DFT results

Ru(0001) (clean surface), reaction Ru(EtCp)2 → C14H17Ru* + H* (by C-H scission; Ru(EtCp)2 = bis(ethylcyclopentadienyl)ruthenium) at a full inhibitor layer of pinacolborane (bound by HBpin → BC6H12O2* + ½ H2; 2.5 per nm²), less one molecule per cell,, surface cell area 1.57 nm², p = 10 Pa
functional: transition-state theory on rev-vdW-DF2//r²SCAN+rVV10
remark: not checked against measurements; a spectator ligand has slipped on or left its metal; an unconfirmed saddle; with estimated vibrations
log10 of the reverse rate constant in s⁻¹ at 250 °C: 7.7

amorphous HfO2 with 6.7 OH per nm², reaction O-H* + LaCp3 → O-La(C5H5)2* + CpH (LaCp3 = tris(cyclopentadienyl)lanthanum) at a full inhibitor layer of (dimethylamino)trimethylsilane (bound by SiMe3(NMe2) + H* → SiC3H9* + C2H7N; 2.5 per nm²), 1.19 nm² cell, gas at 10 Pa
functional: transition-state theory on HSE06-D3(BJ)//r²SCAN+rVV10
remark: not checked against measurements; one patch of a glass that a learned potential made; with estimated vibrations
Arrhenius activation energy at 250 °C, relative to the adsorbed state: 2.13 eV
lg(k/s⁻¹) for the reaction starting from the adsorbed state, 250 °C: -9.0
log10 of the reverse rate constant in s⁻¹ at 250 °C: 8.9
log10 of the reactive sticking coefficient at 250 °C: -15.7

TiN(111), with a full layer of O in the places of the next N, and H on one O in three, carrying the product of O-H* + RuCpEt(CO)2 → O-RuEt(CO)2* + CpH, reaction RuEt(CO)2* + H2 → RuH(CO)2* + C2H6, surface cell area 0.93 nm², p = 10 Pa
functional: transition-state theory on r²SCAN+rVV10
remark: not checked against measurements; a higher saddle may lie on the way; the precursor's own reaction is doubtful
Arrhenius activation energy at 250 °C, relative to the adsorbed state: 1.24 eV
log10 of the pre-exponential factor for the reaction from the adsorbed state in s⁻¹ at 250 °C: 10.8
lg(k/s⁻¹) for the reaction starting from the adsorbed state, 250 °C: -1.1
log10 of the reverse rate constant in s⁻¹ at 250 °C: 10.6
log10 of the reactive sticking coefficient at 250 °C: -14.0

SiO₂(101) in the α-cristobalite phase functionalized with Si-H groups at 4.9 nm⁻², reaction Mo(CO)6 → Mo(CO)5* + CO, surface cell area 1.63 nm², p = 10 Pa
functional: transition-state theory on rev-vdW-DF2//r²SCAN+rVV10
remark: this method missed its lab check on sticking probabilities; a lower path may exist; the saddle may be that of another motion
Arrhenius activation energy at 250 °C, relative to the adsorbed state: 1.60 eV
lg(k/s⁻¹) for the reaction starting from the adsorbed state, 250 °C: -2.0
log10 of the reverse rate constant in s⁻¹ at 250 °C: 8.3
log10 of the reactive sticking coefficient at 250 °C: -16.4